hexagonal Ni2Ge [No. 194], under biaxial strain of +2% in the (0001) plane, other dimensions fixed; PBEsol; density of states within about 0.2 eV of the Fermi level: 0.634 states/eV per atom; energy relative to the unstrained cell: 14.19 meV/atom; mean in-plane stress, positive in tension: 9.387 GPa
monoclinic NiTiSi [No. 12]; HSE06; density of states within about 0.2 eV of the Fermi level: 0.455 states/eV per atom
orthorhombic AlCo3W2 [No. 65]; OFR2; density of states within about 0.2 eV of the Fermi level: 0.695 states/eV per atom
rhombohedral CuLaO3, uniaxial ε_[0001] = +2.4%, ε⊥ = 0; r2SCAN; density of states within about 0.2 eV of the Fermi level: 0.265 states/eV per atom; energy relative to the unstrained cell: 5.872 meV/atom; uniaxial stress, positive in tension: 6.619 GPa
tetragonal Sb4AlNAs4 [No. 82]; LDA; density of states within about 0.2 eV of the Fermi level: 0.150 states/eV per atom
NbWSSe3 [P3m1]; GFN1-xTB (tight binding); density of states within about 0.2 eV of the Fermi level: 0.789 states/eV per atom; shear modulus (Hill average): 14.50 GPa; Young's modulus (Hill average): 39.81 GPa; elastic constant C11: 112.7 GPa; elastic constant C12: 38.91 GPa; elastic constant C13: 18.80 GPa
orthorhombic PtIr [No. 51]; HSEsol; density of states within about 0.2 eV of the Fermi level: 1.092 states/eV per atom
orthorhombic PtScMg [No. 63]; HISS; density of states within about 0.2 eV of the Fermi level: 0.475 states/eV per atom